r²SCAN+rVV10 run on K3TaSeS3 (space group R3c, no. 161) finished: wavenumber of the lowest optical phonon at the Γ point = 44 cm^-1, highest zone-centre phonon wavenumber with the longitudinal-optical (LO) correction = 440 cm^-1, average frequency ω_avg of the polar lattice vibrations = 99 cm^-1